* aluminum arsenide, pair made of the aluminum vacancy and a tellurium-on-arsenic substitution, charge-state-specific ground-state geometry: HSE06 (remark: the spin is unsure; it may have changed its form; not checked against measurements) transition level above the valence band top at -2% biaxial strain in the (001) plane in the most favourable orientation (0/-1) 0.668 eV
* uncovered InP(110), band of the symmetric C-H stretch of CH3 bonded to N (one mode per cell) at the reacting site after the step SiMe3(NMe2) → SiMe3* + NMe2*, 1.5 nm² per periodic cell: rev-vdW-DF2 (remark: the product may have lower forms) harmonic wavenumber 2813 cm-1
* a-GaZnO (Ga:Zn = 1:1), O atom (bonded to 1 Ga and 2 Zn at 1.81 to 1.97 Å), no defects, quench #3: HSE06 on r2SCAN geometries (remark: such values missed their lab check; a learned potential made the glass; the sign means little, as η is near 1) quadrupole coupling C_Q of ¹⁷O 5.42 MHz
* gaseous GaH2(OEt), name: ethoxodihydridogallium: binary-encounter-Bethe (BEB) theory on Hartree-Fock orbitals with an ωB97M-V threshold (remark: this method missed its lab check) peak total electron-impact ionization cross section 10.5 Å²
* monoclinic hafnium oxide [P2₁/c], pair made of a silicon-on-hafnium substitution and a carbon-on-oxygen substitution, charge -1, spin 1/2, on the O site with 4 Hf at a mean 2.20 Å, about C1 symmetry, nucleus: O with 3 Hf at 2.06 to 2.11 Å, 2.56 Å from the atom with the most spin: HSE06 (remark: this charge is never the stable one) isotropic ¹⁷O hyperfine coupling a -33.4 MHz, axial ¹⁷O hyperfine coupling b (A∥ = a + 2b) -12.6 MHz, quadrupole coupling eQVzz/h of ¹⁷O 1.63 MHz, field-gradient asymmetry η 0.55, net spin on the atom (in its Voronoi cell) 0.079 electrons, net s spin on the atom (in its PAW sphere) 0.004 electrons
* 4H-silicon carbide, pair made of a magnesium-on-silicon substitution and a boron-on-silicon substitution, 4H polytype, charge state 0, S = 3/2, both on quasi-cubic Si sites, approximately C1 symmetry: HSE06 (remark: the ground state is unsure) net spin on all the B atoms 0.00 electrons, net spin on all the C atoms 2.74 electrons, net spin on all the Mg atoms 0.16 electrons, net spin on all the Si atoms 0.10 electrons
* α-cristobalite SiO₂(101) slab bearing 4.9 single silanols (≡Si-OH) per square nanometer of surface, band of the Si-O stretch of OH bonded to Hf and Si (one mode per cell) at the reacting site after the step Hf-O-H* + Hf(NMe2)4 → Hf-O-Hf(NMe2)3* + HNMe2 (earlier: HfCl4 binds at O-H and loses Cl as HCl, then H2O replaces the grafted group's Cl with OH, releasing HCl (three times)), 1.6 nm² per periodic cell: rev-vdW-DF2 (remark: not checked against measurements; the product may have lower forms) infrared intensity (per cell, field normal to the surface) 17 km/mol
* N on O's site near the interface of amorphous Al2O3 on amorphous InGaZn4O7, 0.3 Å into the amorphous Al2O3 from interface 1, at a site bonded to 1 Al + 1 Ga + 2 Zn: HSE06 (remark: one site in one model; includes a wider rearrangement of the stack; not converged with the cell's size; this method missed its lab check) effective correlation energy U (charge +3) -0.86 eV, effective correlation energy U (charge +2) 0.58 eV, effective correlation energy U (charge +1) 0.03 eV, effective correlation energy U (charge 0) -0.05 eV
* a-InZnO (In:Zn = 2:1), Zn atom (with a share of the trapped electrons; neighbours O at 1.95, 1.99 and 2.13 Å; nearest metal In at 2.60 Å; 3.48 Å from the defect) at interstitial H (charge -1; as a hydroxyl; nearest metals Zn at 2.4 Å, In at 2.8 Å, In at 2.9 Å, In at 3.0 Å and In at 3.1 Å): r2SCAN (remark: a learned potential made the glass; metals trap two of the electrons, and in HSE06 such forms are almost never as stable as charge +1) gain of s electrons in the atom's sphere (relative to the same atom without the defect) 0.05
* Ru diffusion along the coincidence interface of Rh(111) with Ti-terminated TiN(111), matched at 16:13 surface cells, rotated by 13.9°, TiN strained by -0.4% and -0.4%: PBEsol (remark: the same calculation in r2SCAN missed its lab check; an idealized interface; metastable, as the host can rebuild around the defect) migration barrier of the pair of substitutional Ru and a vacancy on Rh sites (along [-101]) 2.44 eV, migration barrier of the pair of substitutional Ru and a vacancy on Rh sites (along [1-21]) 2.44 eV
* alpha-alumina, pair made of a nitrogen-on-oxygen substitution and a hafnium-on-aluminum substitution, charge +1, spin 1/2, about C1 symmetry, nucleus: Hf with 5 O at 1.97 to 2.14 Å and 1 N at 2.16 Å, part of the defect, 2.16 Å from the atom with the most spin: DD-PBE0 on HSE06 geometries (remark: the isotropic part lacks core polarization) isotropic ¹⁷⁷Hf hyperfine coupling a 45.1 MHz, axial ¹⁷⁷Hf hyperfine coupling b (A∥ = a + 2b) 9.68 MHz
* C [Fd-3m], Mg on C's site next to O on C's site, charge +1, spin 3/2, about Cs symmetry, nucleus: C with 4 C at 1.52 to 1.55 Å, 5.38 Å from the atom with the most spin, mean of 2 alike: HSE06 (remark: the ground state is unsure) isotropic ¹³C hyperfine coupling a 9.39 MHz, axial ¹³C hyperfine coupling b (A∥ = a + 2b) 1.77 MHz, net spin on the atom (in its Voronoi cell) 0.038 electrons, net s spin on the atom (in its PAW sphere) 0.005 electrons, net p spin on the atom (in its PAW sphere) 0.025 electrons
* rutile TiO2 [P42/mnm], Mg on Ti's site next to a vacancy of O, charge -1, spin 1/2, about C1 symmetry, nucleus: O with 3 Ti at 1.88 to 2.04 Å, 2.04 Å from the atom with the most spin, mean of 2 alike: DD-PBE0 on HSE06 geometries (remark: the sign means little, as η is near 1) quadrupole coupling eQVzz/h of ¹⁷O 1.15 MHz
* clean (111) surface of rhodium, band of the rock of CH3 bonded to O (2 modes per cell) at the reacting site before the step OMe* + H* → MeOH (earlier: MeOH dissociates at a bond to H), 1.0 nm² per periodic cell: r2SCAN+rVV10 (remark: such values missed their lab check in r2SCAN+rVV10) harmonic wavenumber (intensity-weighted mean) 1154 cm-1, harmonic wavenumber with D in place of H 899 cm-1
* 2H-molybdenum disulfide [P6₃/mmc], pair made of a chlorine-on-sulfur substitution and a carbon-on-sulfur substitution, 2H polytype, at the measured lattice, charge +1, atom: Mo with 1 C at 2.01 Å, 4 S at 2.40 to 2.41 Å and 1 Cl at 2.52 Å, 2.0 Å from the defect: PBEsol ΔSCF on r2SCAN geometries (remark: such values missed their lab check, which had only other elements) core-level Mo 3d binding-energy shift (relative to the perfect crystal) 0.34 eV
* product complex in the MoO(SiHCl₂)F₃ + HF silylation channel of the gas-phase MoOF₄ + SiH₂Cl₂ reaction, 2S+1 = 1: PBE0-D3(BJ)//ωB97X-D3(BJ) (remark: not checked against measurements) enthalpy at 298 K relative to the separated reactants 58.7 kJ/mol
* monoclinic HfO2(010) between W(110) electrodes, N on O's site (1.5 Å outside the electrode's outer plane; nearest its centre are N at 0.0 Å, W at 2.1 Å and Hf at 2.1 Å) in a stack: PBEsol on r2SCAN geometries (remark: atoms' shifts narrowly missed their lab check; one small model of the interface; atoms move off their sites) initial-state W 4f binding-energy shift caused by the defect (one atom 2.1 Å from the defect's centre) 0.05 eV, initial-state Hf 4f binding-energy shift caused by the defect (one atom 2.1 Å from the defect's centre) -0.37 eV, initial-state W 4f binding-energy shift caused by the defect (mean over 2 atoms 2.2 Å from the defect's centre) 0.15 eV, initial-state Hf 4f binding-energy shift caused by the defect (one atom 2.4 Å from the defect's centre) 0.10 eV, initial-state O 1s binding-energy shift caused by the defect (one atom 2.6 Å from the defect's centre) -0.15 eV, initial-state W 4f binding-energy shift caused by the defect (one atom 3.4 Å from the defect's centre) -0.03 eV
* CuAu-I ordered InGaAs₂ [P4̄m2], cadmium-on-gallium substitution, In and Ga in alternate (001) planes (the real alloy is mostly random), charge -1, atom: As with 1 Ga at 2.42 Å, 2 In at 2.59 Å and 1 Cd at 2.62 Å, 2.6 Å from the defect: r2SCAN ΔSCF (remark: such values missed their lab check; one k-point can split like atoms by about 0.3 eV) core-level As 3d binding-energy shift (relative to the perfect crystal) -0.54 eV, initial-state part of the As 3d shift (relative to the perfect crystal) -0.56 eV, final-state (screening) part of the As 3d shift (relative to the perfect crystal) 0.02 eV
* Ge-doped BAs (F-43m, 3.12% of As sites substituted, 1.1×10²¹ cm⁻³), periodic neutral impurities, r2SCAN lattice of the undoped host, spin-orbit coupling neglected: r2SCAN (remark: not checked against measurements) Fermi level below the valence band edge (undoped host with as many holes in jellium) 0.390 eV
* amorphous In-Ga oxide (In:Ga = 2:1), Ga atom (bonded to 4 O; 2.32 Å from the defect) at interstitial H (charge -1; as H on metal; nearest metals In at 1.9 Å, In at 1.9 Å, Ga at 2.3 Å, In at 3.2 Å and Ga at 3.3 Å): LAK on r2SCAN geometries (remark: such values missed their lab check; a learned potential made the glass; usually not the lowest form at this charge; the sign means little, as η is near 1) quadrupole coupling C_Q of ⁷¹Ga 13.3 MHz
* homogeneous gas-phase protolytic reaction between SiF₄ and HBr producing SiBrF₃ and HF: PBE0-D3(BJ)//ωB97X-D3(BJ) (remark: the same calculation in ωB97M-V missed its lab check on activation energies) activation enthalpy at 298 K (from separated reactants, singlet path) 148.7 kJ/mol
* glassy In₂O₃, O atom (bonded to 3 In; to 4 In without the defect; 3.58 Å from the defect) at an O vacancy with one H 3.8 Å away (charge -1; as H on metal; the missing O was bonded to 3 In; the metals nearest to the vacant site are In at 1.8 Å, In at 1.9 Å, In at 2.2 Å, In at 3.5 Å and In at 3.5 Å): HSE06 on r2SCAN geometries (remark: such values missed their lab check; a learned potential made the glass; it may ionize in a larger cell; metals trap two of the electrons, and in HSE06 such forms are almost never as stable as charge +1) quadrupole coupling C_Q of ¹⁷O 3.78 MHz
* Co atom inserted into amorphous In₂O₃, charge state -1, EF at midgap, averaged over the lowest-energy site of each cell: PBEsol on r2SCAN geometries (remark: not checked against measurements; a learned potential made the glass; charge or spin leaves the guest in some cells) solution energy (against bulk Co) 0.71 eV, solution energy (against a free Co atom) -5.11 eV
* freestanding HfO₂ membrane with (111) faces and 6 cation layers, derived from the monoclinic P21/c polymorph, bare, La_Hf and H_i co-doping, 1 and 1 per 49 Å² cell, dopants in the first cation layer at the surface: LDA on r2SCAN+rVV10 geometries (remark: not checked against measurements) solution energy (taking up hexagonal La2O3 and H2O and giving off monoclinic HfO2) -2.058 eV per La, change on doping in the vacuum-level step (face near the dopants minus far face) -0.99 eV